DFT results

CO surface species on a NbSi₂(101̄2) slab with silicon termination | r2SCAN+rVV10//rev-vdW-DF2 (remark: the same calculation in rev-vdW-DF2 missed its lab check on binding energies) | Gibbs free energy change on adsorption (harmonic) at 200 °C and 10 Pa -0.32 eV | Gibbs free energy change on adsorption (harmonic) at 300 °C and 10 Pa -0.09 eV | Gibbs free energy change on adsorption (harmonic) at 400 °C and 10 Pa 0.13 eV